compound & case & functional & remark & result \\
\hline
amorphous SiO2 slab bearing 4.1 OH per square nanometer of surface & band of the symmetric Hf-O stretch of OH bonded to Hf (mixed with the motion of the slab's own bonds; one mode per cell) at the reacting site before the step O-H* + O-Hf(OH)3* → (O)2Hf(OH)2* + H2O (earlier: HfCl4 binds at O-H and loses Cl as HCl, then H2O replaces the grafted group's Cl with OH, releasing HCl (three times)), 1.5 nm² per periodic cell & rev-vdW-DF2 & not checked against measurements; one small patch, and a learned potential made the glass; less sure, as it couples to atoms that were held & IR intensity per cell from the dynamic dipole normal to the surface 21 km/mol \\
hydroxylated monoclinic HfO2(-111) with 2.3 terminal and 2.3 bridging OH/nm² & reaction O-Zr(NMe2)3* + H2O → O-Zr(NMe2)2(OH)* + HNMe2 (co-reactant's ligand exchange; following O-H* + Zr(NMe2)4 → O-Zr(NMe2)3* + HNMe2; the grafted Zr is bonded to two O of the surface), in-plane supercell area 1.31 nm² & r²SCAN+rVV10 & - & Bader atomic charge Q(Zr) of the reacting atom in the transition-state structure 2.49 e; Bader atomic charge Q(N) of the reacting atom in the transition-state structure -1.24 e; Bader atomic charge Q(O) of the reacting atom in the transition-state structure -1.23 e; Bader atomic charge Q(H) of the reacting atom in the transition-state structure 0.59 e \\
subsurface H_i in Ru(10-10) & 10.1 H/nm² adlayer (7 per cell), weakest-bound atom placed in its most stable position 2.15 to 4.3 Å beneath the surface, all others adsorbed & rev-vdW-DF2 & - & wavenumber ν̃ of the lowest of three localised hydrogen vibrations in a static lattice 829 cm⁻¹; ν_mid(H) (middle of 3 modes, fixed host) 943 cm⁻¹; highest of the three H normal-mode frequencies in a rigid host 973 cm⁻¹ \\